[PET-MAD-S 1.6 (machine-learned potential)] SiC (silicon carbide) (space group P6₃/mmc, hexagonal): ΔE (vs. R3m phase) = 887.1 meV/atom